Computed values

When the (10-10) surface of MnCu (R-3m) (3.5 Å film) is calculated with PET-MAD-S 1.6 (machine-learned potential), the surface energy is 2.4 J/m². We ran PET-OMat-S (machine-learned potential) on hexagonal tantalum nitride TaN (10-10) (P63/mmc) (10.1 Å slab) and found that its surface energy is 1.4 J/m².